First-principles data

| Compound | Symmetry | System | Functional | Result |
|---|---|---|---|---|
| half-Heusler SnPdZr | - | +2% biaxial strain in (111), no Poisson relaxation | optB88-vdW | energy relative to the unstrained cell 14.24 meV/atom; mean in-plane stress, positive in tension 5.007 GPa |
| wurtzite GaP | P6_3mc, hexagonal | biaxial ε_∥ = +3%, (11-20) plane | PET-MAD-S 1.6 (machine-learned potential) | energy relative to the unstrained cell 19.36 meV/atom; mean in-plane stress, positive in tension 4.926 GPa |
| SiGe | P63mc | -0.5% biaxial strain in the (10-10) plane | Tersoff (force field) | energy relative to the unstrained cell 0.627 meV/atom; mean in-plane stress, positive in tension -0.951 GPa |
| MoMg3P4 | Pmn2_1, orthorhombic | +1% uniaxial deformation along [100], cell otherwise fixed | PET-OMAD-S (machine-learned potential) | energy relative to the unstrained cell 0.519 meV/atom; uniaxial stress, positive in tension 0.704 GPa |